Calculated properties

Q: What does r²SCAN+rVV10 give for Ba2UAs3 [C2/m, No. 12]?
A: The ΔEf is -1.25 eV atom⁻¹.

Task: estimate the DFT (r2SCAN) result for ScZrFeNi [F-43m, No. 216].
Answer: free-carrier plasma frequency 4.17 eV, rms Fermi velocity ⟨v_F²⟩^(1/2) 4.72 ×10⁵ m/s, product of electrical resistivity ρ and carrier mean free path λ 14.1 ×10⁻¹⁶ Ω m² and degree of transport spin polarisation 74 %

Q: What does DFT (r2SCAN) give for Sr6Sb2O11 [P1]?
A: The average partial charge on strontium by Bader partitioning is 1.61 e, the average partial charge on antimony by Bader partitioning is 2.93 e and the average partial charge on oxygen by Bader partitioning is -1.41 e.

Q: What does DFT (r2SCAN) give for LaAu5Ga2 [Immm]?
A: The optical dielectric constant (real part, 633 nm) is -12 and the imaginary relative permittivity (2nk) at 633 nm is 17.

Q: What does DFT (r2SCAN) give for LaPt2Si [Cmcm, No. 63]?
A: The elastic modulus c44 is 50.0 GPa, the elastic modulus c55 is 15.8 GPa and the elastic modulus c66 is 29.2 GPa.

Task: estimate the DFT (r2SCAN) result for the 193Ir Mössbauer spectrum of RhIr2Pd [R-3m, No. 166].
Answer: Ir isomer shift relative to Ir metal 0.30 mm/s

Task: estimate the r²SCAN+rVV10 result for Pb(PF6)F [P-1, No. 2].
Answer: Pb-site Vzz 29.0 ×10²¹ V/m², asymmetry parameter of the electric field gradient at Pb 0.60, P-site Vzz 0.28 ×10²¹ V/m² and asymmetry parameter of the electric field gradient at P 0.31

Q: What does DFT (r2SCAN) give for BiNiTe [Pmn21, No. 31]?
A: The worst-axis ρ0λ is 16.7 ×10⁻¹⁶ Ω m².